| Formula | Symmetry | Case | Method | Remark | Result |
|---|---|---|---|---|---|
| In2Se3 | Imm2 | Dy on In's site | r2SCAN+rVV10 with HSE06 band edges | - | number of unpaired electrons outside 4f shells in charge state +1 1; number of unpaired electrons outside 4f shells in charge state 0 0.00 |
| In$_{2}$Se$_{2}$S | I4$_{1}$md, #109 | holmium atom occupying an indium lattice site (Ho$_{In}$) | r2SCAN+rVV10 with HSE06 band edges | - | number of unpaired electrons outside 4f shells in charge state +1 1; number of unpaired electrons outside 4f shells in charge state 0 0.00; number of unpaired electrons outside 4f shells in charge state -2 0.00 |
| M-type HoTaO$_{4}$ | - | holmium monovacancy (V$_{Ho}$) | r2SCAN with HSE06 band edges | - | number of unpaired electrons outside 4f shells in charge state -2 1; number of unpaired electrons outside 4f shells in charge state -3 0.00 |
| Li8PbO6 | R-3 | Sm on Pb's site | r2SCAN with HSE06 band edges | further charges may be stable | number of unpaired electrons outside 4f shells in charge state 0 1; number of unpaired electrons outside 4f shells in charge state -1 0.00 |
| orthorhombic Sn₃TiO₈ | Immm | Dy dopant on a Sn site, 2b position, fractional coordinates 0, 0.5, 0.5 | r2SCAN with HSE06 band edges | further charges may be stable | number of unpaired electrons outside 4f shells in charge state 0 1; number of unpaired electrons outside 4f shells in charge state -1 0.00 |
| Sc$_{3}$GaO$_{6}$ | #148 | Sm at the Sc position | r2SCAN with HSE06 band edges | - | number of unpaired electrons outside 4f shells in charge state +1 1; number of unpaired electrons outside 4f shells in charge state 0 0.00 |
| KAsF6 | R-3m | Nd on K's site | r2SCAN with HSE06 band edges | - | number of unpaired electrons outside 4f shells in charge state +2 0.00; number of unpaired electrons outside 4f shells in charge state +1 1; number of unpaired electrons outside 4f shells in charge state 0 0.00 |
| K4Er3ScO8 | R-3m | K on Er's site | r2SCAN with HSE06 band edges | further charges may be stable | number of unpaired electrons outside 4f shells in charge state -1 1; number of unpaired electrons outside 4f shells in charge state -2 0.00 |
| MoTe$_{2}$ | P-6m2, #187 | neodymium atom occupying a molybdenum lattice site (Nd$_{Mo}$), site 1a at 0 0 0 | r2SCAN+rVV10 with HSE06 band edges | further charges may be stable | number of unpaired electrons outside 4f shells in charge state +1 0.00; number of unpaired electrons outside 4f shells in charge state 0 1; number of unpaired electrons outside 4f shells in charge state -1 2 |
| RbDyO$_{2}$ | R-3m, #166 | dysprosium-on-rubidium antisite (Dy$_{Rb}$) | r2SCAN with HSE06 band edges | further charges may be stable | number of unpaired electrons outside 4f shells in charge state +2 0.00; number of unpaired electrons outside 4f shells in charge state +1 1; number of unpaired electrons outside 4f shells in charge state -1 3 |
| β-SrCN2 | R-3m | Nd on Sr's site | r2SCAN with HSE06 band edges | further charges may be stable | number of unpaired electrons outside 4f shells in charge state +1 0.00; number of unpaired electrons outside 4f shells in charge state 0 1 |
| lithium niobate-type MgTiO$_{3}$ | - | gadolinium atom occupying a magnesium lattice site (Gd$_{Mg}$) | r2SCAN with HSE06 band edges | further charges may be stable | number of unpaired electrons outside 4f shells in charge state +1 0.00; number of unpaired electrons outside 4f shells in charge state 0 1 |